formula  symmetry  system  theory  remark  result
wurtzite AlN  #186  substitutional O on the N site paired with substitutional Sc on the Al site (ON–ScAl), minimum-energy configuration at every charge state  HSE  not checked against measurements  transition level above valence band (+1/0) 4.80 eV; pressure coefficient of the transition level's height above the valence band (+1/0) 13 meV/GPa; pressure coefficient of the transition level's depth below the conduction band (+1/0) 31 meV/GPa
wurtzite ZnO  P63mc  Pb on Zn's site, net spin 1 μB at charge +1 and 0 μB at charge 0  HSE  -  transition level above valence band (+1/0) 1.50 eV; transition level below conduction band (+1/0) 1.05 eV
OH on Se's site in free-standing monolayer SnSe (puckered)  -  -  rev-vdW-DF2  a carrier spreads over the cell; one charge is never the lowest in HSE06 (negative U); such values missed their lab check  transition level above valence band (+1/0) 0.71 eV; transition level below conduction band (+1/0) 0.30 eV; transition level relative to the vacuum level (+1/0) -3.82 eV; transition level above valence band (0/-1) 0.75 eV; transition level below conduction band (0/-1) 0.26 eV; transition level relative to the vacuum level (0/-1) -3.78 eV
rhombohedral AlLaO₃  -  substitutional Pd on the La site (PdLa)  r²SCAN with HSE06 band edges  less sure for a partly filled d or f shell; r2SCAN misplaces the host's 4f levels; the host's gap may be too narrow  transition level above valence band (-2/-3) 3.91 eV; transition level below conduction band (-2/-3) 1.41 eV
cobalt interstitial in amorphous Hf₂Si₂O₅N₂  -  average of the lowest-energy sites of the cells  r²SCAN+rVV10 on r²SCAN geometries  not checked against measurements; a learned potential made the glass  transition level above valence band (+2/+1) 1.85 eV; transition level above valence band (+1/0) 2.19 eV; transition level above valence band (0/-1) 2.55 eV
MgAl2O4 spinel  Fd-3m  W on Mg's site  r²SCAN with HSE06 band edges  spin-orbit coupling matters here, and is left out; less sure for a partly filled d or f shell; a charge may not be stable; the host's gap may be too narrow  transition level above valence band (0/-1) 6.46 eV; transition level below conduction band (0/-1) 0.72 eV; transition level above valence band (-1/-2) 6.55 eV; transition level below conduction band (-1/-2) 0.64 eV
alpha-quartz O₂Si  -  substitutional P on the Si site paired with a Si vacancy (PSi–VSi), net spin moment: 0 μB for charge -1, 1 μB for charge -2  r²SCAN  one charge is never the lowest (negative U); this method missed its lab check  transition level above valence band (-1/-2) 4.04 eV; transition level below conduction band (-1/-2) 2.56 eV
zinc-blende BP  F-43m  Sc on B's site  G0W0@r²SCAN + r²SCAN relaxation energies  not converged with the cell's size; less sure for a partly filled d or f shell; not checked against measurements  transition level above valence band (+2/+1) 0.31 eV
zinc blende SZn  #216  substitutional Sb on the Zn site (SbZn)  DD-RSH-CAM  a charge may not be stable  transition level above valence band (-1/-2) 4.09 eV; transition level below conduction band (-1/-2) 0.00 eV
4H-CSi  -  substitutional P on the C site paired with substitutional P on the Si site (PC–PSi), on a hexagonal C lattice site and a quasi-cubic Si lattice site, total spin moment 0 μB in the +2 charge state and 1 μB in the +1 charge state  DD-r²SCAN  one charge is never the lowest (negative U); the pair isn't bound at some charges  transition level above valence band (+2/+1) 2.59 eV; transition level below conduction band (+2/+1) 0.91 eV
wurtzite InN  P63mc  K on In's site  DD-RSH-CAM  an unsure finite-size correction; a charge may not be stable; a lower state may be missing; this method missed its lab check  transition level above valence band (+4/+3) 0.18 eV; transition level below conduction band (+4/+3) 0.50 eV
rutile (O₂Ti)  -  substitutional Ir on the Ti site (IrTi), net spin moment: 2 μB for charge +3, 3 μB for charge +2  HSE  the spin is unsure; depends on the cell's size; the host itself traps this carrier about as well  transition level above valence band (+3/+2) 0.41 eV; transition level below conduction band (+3/+2) 3.01 eV